DFT results

amorphous InGaZnO4 (cooled at 3 K/ps), O atom (bonded to 1 In, 1 Ga and 1 Zn; 3.40 Å from the defect) at an O vacancy (charge 0; the missing O was bonded to 1 Ga and 2 Zn; nearest metals Ga at 1.4 Å, Zn at 1.8 Å, Zn at 1.9 Å, Ga at 2.9 Å and Ga at 3.0 Å) / r2SCAN (remark: not checked against measurements; a learned potential made the glass; with the core hole its sign may differ) / initial-state O 1s binding energy relative to the average for oxygen in the defect-free film: -0.59 eV / initial-state ΔBE(O 1s) vs. the same atom without the defect: -0.16 eV
gas-phase dissociative ionization e⁻ + Mg(OH)(OiPr) → Mg(OH)⁺ + OiPr + 2 e⁻ / ωB97M-V//ωB97X-D3(BJ) (remark: not checked against measurements) / 0 K thermochemical threshold energy: 11.46 eV
orthorhombic Ba₂BiSb₂ in Immm, r²SCAN geometry, a < b < c setting / r2SCAN (remark: without dispersion, so weakly bound layers or chains may lie too far apart) / average carrier speed at the Fermi level: 7.60 ×10⁵ m/s
Cu impurity in the Σ5 (001) twist GB of bcc Mo, one solute per 0.99 nm² of boundary area / r2SCAN (remark: this method missed its lab check) / solute segregation energy to the lowest-energy site from a substitutional site in bulk Mo (negative if bound): -0.89 eV
amorphous SiO₂ surface bearing 4.1 OH groups per nm², reaction O-H* + O-SiCl3* → (O)2SiCl2* + HCl (later ligand exchange; following O-H* + SiCl4 → O-SiCl3* + HCl; the grafted Si is bonded to one O of the surface), 1.45 nm² surface cell / ωB97M-V//r2SCAN+rVV10 (remark: r2SCAN+rVV10 missed its lab check on barriers; one patch of a glass that a learned potential made) / barrier height: 1.26 eV / reverse barrier from the adsorbed products: 1.16 eV
monoclinic HfO₂, point defect Lu_Hf, spin magnetic moments of 1 and 0 μB in charge states 0 and -1, respectively / HISS (remark: the same atoms are lower as another defect; the host also self-traps holes; such values missed their lab check) / vertical excitation energy from the VBM to the defect level, initial charge state 0: 2.45 eV
clean Cu(111) surface, surface Cu atom (bonded to 9 Cu, and to F of the adsorbate; level with the adsorbate-free surface's top heavy atom; one of 3 alike) beside reacted ClF (split into F (on Cu) and Cl (on Cu)), adsorption density 1.14 nm⁻² / r2SCAN ΔSCF on r2SCAN+rVV10 geometries (remark: its lab check passed, but had no case like this; other products may be lower) / Cu 2p3/2 core-level binding energy (CLBE, Fermi-level reference, aligned to one measured peak): 932.36 eV / XPS chemical shift of Cu 2p3/2 from the substrate component: -0.44 eV / ΔBE_initial(Cu 2p3/2) vs. substrate peak: -0.53 eV / Cu 2p3/2 XPS shift due to final-state effects, measured from the substrate's own peak: 0.09 eV
CH₃CH₂OH* → CH₃CHOH* + H* on Ir(111) / rev-vdW-DF2 (remark: this method missed its lab check) / activation barrier relative to the adsorbed reactant: 0.66 eV / transition-state energy referenced to the vapour-phase reactant: -0.12 eV
decomposition of surface-bound cyclo[C(C(CH)(CH₂))CCHC(CH₃)CHCH] to adsorbed cyclo[C(C(CH)(CH₂))CCHC(CH₂)CHCH] and adsorbed H over Ru(101̄5) / optB88-vdW//rev-vdW-DF2 (remark: not checked against measurements) / ΔrE for separately adsorbed species: -0.34 eV
gas-phase reaction Zr(NHMe)(OMe)3 → Zr(OMe)3 + NHMe / PBE0-D3(BJ) / d(Zr-N) to the leaving ligand in the reactant: 2.045 Å / cumulative Wiberg-Mayer bond order of the leaving ligand to the remaining fragment: 0.96 / inverse compliance constant of the breaking bond: 289 N/m / Q_Bader(L), L = leaving ligand, reactant geometry: -0.60 e / vertical bond dissociation energy, electronic energy only: 398 kJ mol⁻¹
aqueous conversion of [Fe(C3H4N2)(OH)(H2O)4]²⁺ (octahedral, sextet, ligand bound by 1 ring N, protonated at ring N) to [Fe(C3H4N2)(OH)(H2O)3]²⁺ (trigonal bipyramidal, sextet, ligand bound by 1 ring N, protonated at ring N), balanced by liquid water; ligand, in any protonation state: imidazole / ωB97M-V/SMD//B3LYP-D4 with no outer waters (remark: not checked against measurements) / change in standard Gibbs free energy at 25 °C: 26.8 kJ mol⁻¹
otherwise H-passivated Si(001)-2×1 surface, reaction SiH3CH3(g) → SiH3* + CH3* (dissociative adsorption) at neighbouring atoms of two dimers in one row (bare Si and bare Si), 2.36 nm² surface cell / rev-vdW-DF2//r2SCAN+rVV10 (remark: r2SCAN+rVV10 missed its lab check on barriers) / activation barrier from the adsorbed state: 1.04 eV / transition-state energy relative to the separated reactants: 0.56 eV / reverse activation energy: 3.06 eV / energetic span of the reaction path (largest rise from any state to a later one): 1.04 eV